{"compound": "FePtPdNi", "space_group": "#65", "system": "+1.5% (001) biaxial strain", "method": "revPBE", "net spin moment [μB/atom]": 1.07}
{"compound": "Ba3ZrTi2O9", "space_group": "Pmm2", "system": "at 2.5 GPa", "method": "PW91", "m_e* [m_e]": 0.70}